According to PBEsol, the (0 1 0) surface plane of CrPt5 [Cmmm] (11.7 Å thick film) has a surface formation energy of 2.0 J/m2.
Experiment gives NbCo3 (phase not stated) a formation enthalpy of -14.1 kcal/mol (298 K). According to SevenNet-l3i5 (machine-learned potential), NbCo3 [R-3m] has a ΔEf of -0.2 eV per atom.
According to SevenNet-0 (machine-learned potential), the (10-10) surface of RhCo [P-3m1] (9.0 Å film) has a surface formation energy of 2.0 J/m2.
According to HSE06, N substituting for S (3-fold site) in TlCuHfS3 [Cmcm] (1 in 18) (remark: doubtful: it includes the strain energy of another functional's geometry) has a substitution energy of 2.5 eV.